Computed values

Cd8TeSe4S3 (Cm) by HSE06 → density 5.258 g/cm³, mean distance to the nearest neighbour 2.600 Å, lattice constant a 14.08 Å, lattice constant b 8.629 Å, lattice constant c 10.27 Å, β of the conventional cell 133.3 °
ordered In₁.₅Ga₁.₅S₄ (Imm2), neutral vacancy on the indium sublattice (6-fold site), supercell of 28 atoms by optPBE-vdW → density of states within about 0.4 eV of the Fermi level 0.117 states/eV per atom
TiNbAl₂ (I4̄m2), aluminum-site gallium (site 1 of 2), 1 in every 18 substituted by r2SCAN → lattice constant a 3.867 Å, lattice constant c 8.788 Å, mean distance from the doped site to its 12 nearest neighbours 2.862 Å, change in volume per atom -0.132 %
LaBi2Sb2 (Cmcm), (110) surface, 8.8 Å film by PBEsol → surface energy 0.59 J/m²
Sc₄Rh₂PdZn (R3̄m), neutral vacancy on the zinc sublattice, supercell of 32 atoms by HSE06 → density of states within about 0.4 eV of the Fermi level 0.453 states/eV per atom
Ba₂Ag₃GaAl₄ (P4̄m2) by HSE06 → formation energy -0.25 eV per atom
LaYAsSb (R3m), (112̄0) facet, 6.5 Å slab by HSE12s → calculated band gap 0.18 eV
1T-TaS₂ (P3̄m1), tantalum-site ruthenium, 11.1% Ru doping by r2SCAN+rVV10 → density of states within about 0.4 eV of the Fermi level 0.375 states/eV per atom